Calculated properties

- α-cristobalite SiO2(101) with 4.9 single silanols per nm², gain peak (mostly the O-H stretch of hydrogen-bonded OH bonded to Si) in the infrared difference spectrum (after less before, reacting groups only, field normal to the surface, 20 cm-1 line width) of the step O-H* + MoCl5 → O-MoCl4* + HCl, 1.6 nm² cell: r2SCAN+rVV10 (remark: not checked against measurements; the product may have lower forms) gain in integrated IR intensity per cell, taken as that of one line of matching height 72 km/mol